DFT results

When BiF₃ (Fm3̄m) (initially in the Fm-3m phase) is calculated with DFT (PBEsol) (remark: doubtful), the mean distance to the nearest neighbour is 2.465 Å and the shortest distance from Bi to another atom is 2.465 Å.
We ran DFT (r2SCAN) on spinel Ni₃S₄ (uniaxial strain ∥ [111]: +3%, transverse dimensions constant) and found that its mean distance to the nearest neighbour is 2.220 Å, its shortest distance from S to its first shell of neighbours is 2.187 Å and its longest distance from S to its first shell of neighbours is 2.297 Å.
When a sheet of Ga2Ge2S5 (on the lattice of Sc2Ge2S5) is calculated with DFT (PBE), the mean distance to the nearest neighbour is 2.561 Å, the height between the outermost atoms is 11.71 Å and the mean distance from the Ga site to its 6 nearest neighbours is 2.600 Å.
When Fe₃Pt₃PdNi₅ (Pm) (uniaxial strain ∥ [100]: +1.5%, transverse dimensions constant) is calculated with DFT (PBE), the mean distance to the nearest neighbour is 2.551 Å, the shortest distance from Fe to its first shell of neighbours is 2.487 Å and the longest distance from Fe to its first shell of neighbours is 2.867 Å.
We ran DFT (PBEsol) on Ba₂FeNbO₆ (P4/mmm) ((001) plane strained biaxially by +2%, remaining dimensions unchanged) and found that its mean distance to the nearest neighbour is 2.162 Å, its shortest distance from Nb to its first shell of neighbours is 1.956 Å and its longest distance from Nb to its first shell of neighbours is 2.037 Å.
When W₂Ta (Fmmm) (constrained to the W₂Mo lattice) is calculated with DFT (PBEsol), the mean distance to the nearest neighbour is 2.697 Å and the mean distance from the Ta site to its 8 nearest neighbours is 2.738 Å.
We ran DFT-LDA on Sc₂CS (R3m) (constrained to the Ga₂CS lattice) (remark: doubtful) and found that its mean distance to the nearest neighbour is 2.080 Å and its mean distance from the Sc site to its first shell of neighbours is 2.046 Å.
We ran DFT (PBEsol) on LuTe (Fm3̄m) (constrained to the LuSe lattice) and found that its mean distance to the nearest neighbour is 2.774 Å and its mean distance from the Te site to its 6 nearest neighbours is 2.774 Å.
When YMg₃Si₂ (P6/mmm) (constrained to the YAg₃Si₂ lattice) is calculated with DFT (PBEsol), the mean distance to the nearest neighbour is 2.696 Å and the mean distance from the Mg site to its 8 nearest neighbours is 2.684 Å.
We ran DFT (PBEsol) on CaPbTi₂S₆ (P4/mmm) (constrained to the SrPbTi₂S₆ lattice) and found that its mean distance to the nearest neighbour is 2.544 Å and its mean distance from the Ca site to its 12 nearest neighbours is 3.317 Å.
When NbN (Fm-3m) is calculated with DFT (PBEsol) (remark: doubtful), the mean distance to the nearest neighbour is 2.185 Å.
We ran DFT (PBEsol) on NaHS (P2₁/m) (sheared by +5.4% between the [001] and [010] axes) and found that its mean distance to the nearest neighbour is 1.764 Å, its shortest distance from S to its first shell of neighbours is 1.366 Å and its longest distance from S to its first shell of neighbours is 1.366 Å.
When kesterite-type Cu₂ZnSnS₄ (uniaxial strain ∥ [001]: +1.5%, transverse dimensions constant) is calculated with DFT (PBEsol), the mean distance to the nearest neighbour is 2.318 Å, the shortest distance from S to its first shell of neighbours is 2.292 Å and the longest distance from S to its first shell of neighbours is 2.452 Å.
We ran DFT (PBE) on delafossite CuInO₂ ((0001) plane strained biaxially by +2.25%, remaining dimensions unchanged) and found that its mean distance to the nearest neighbour is 1.955 Å, its shortest distance from O to its first shell of neighbours is 1.858 Å and its longest distance from O to its first shell of neighbours is 1.858 Å.
When δ2-MoN ((101̄0) plane strained biaxially by -2.4%, remaining dimensions unchanged) is calculated with DFT (PBEsol), the mean distance to the nearest neighbour is 2.122 Å, the shortest distance from Mo to its first shell of neighbours is 2.122 Å and the longest distance from Mo to its first shell of neighbours is 2.125 Å.
When CoPd3Si4 (Pm) (+2.4% biaxial strain in the (001) plane, other dimensions held) is calculated with DFT (PBEsol), the mean distance to the nearest neighbour is 2.375 Å, the shortest distance from Si to its first shell of neighbours is 2.326 Å and the longest distance from Si to its first shell of neighbours is 2.955 Å.
We ran DFT (PBEsol) on In₂GaSb₃ (P3m1) ((101̄0) plane strained biaxially by +4.5%, remaining dimensions unchanged) and found that its mean distance to the nearest neighbour is 2.801 Å, its shortest distance from Sb to its first shell of neighbours is 2.746 Å and its longest distance from Sb to its first shell of neighbours is 2.930 Å.
When Cu₄InGa₃O₈ (P3̄m1) (sheared by +2.25% between the [112̄0] and [0001] axes) is calculated with DFT (PBEsol), the mean distance to the nearest neighbour is 1.886 Å, the shortest distance from O to its first shell of neighbours is 1.831 Å and the longest distance from O to its first shell of neighbours is 2.019 Å.
When Ti2CTe2 (I4/mmm) (on the lattice of Hf2CTe2) is calculated with rev-vdW-DF2, the mean distance to the nearest neighbour is 2.486 Å and the mean distance from the Ti site to its 2 nearest neighbours is 2.215 Å.
We ran DFT (PBE) on a 2D sheet of TiSnS₄ (-2.4% equibiaxial in-plane strain) and found that its mean distance to the nearest neighbour is 2.467 Å, its height between the outermost atoms is 2.979 Å, its shortest distance from S to its first shell of neighbours is 2.439 Å and its longest distance from S to its first shell of neighbours is 2.595 Å.
When ZrTi₅ (P6̄m2) (uniaxial strain ∥ [112̄0]: +3%, transverse dimensions constant) is calculated with DFT (PBEsol), the mean distance to the nearest neighbour is 2.847 Å, the shortest distance from Ti to its first shell of neighbours is 2.817 Å and the longest distance from Ti to its first shell of neighbours is 3.100 Å.
When FePSe₃ (R3̄) ((0001) plane strained biaxially by -3.6%, remaining dimensions unchanged) is calculated with PBE+D3(BJ) (remark: doubtful), the mean distance to the nearest neighbour is 2.262 Å, the shortest distance from P to its first shell of neighbours is 2.155 Å and the longest distance from P to its first shell of neighbours is 2.271 Å.
We ran rVV10 on ScB3N4 (Imm2) (on the lattice of AlB3N4) and found that its mean distance to the nearest neighbour is 1.496 Å and its mean distance from the Sc site to its 3 nearest neighbours is 1.763 Å.
We ran DFT (PBE) on Zr₃TiN₄ (P4/mmm) ((001) plane strained biaxially by +1.5%, remaining dimensions unchanged) and found that its mean distance to the nearest neighbour is 2.215 Å, its shortest distance from N to its first shell of neighbours is 2.182 Å and its longest distance from N to its first shell of neighbours is 2.335 Å.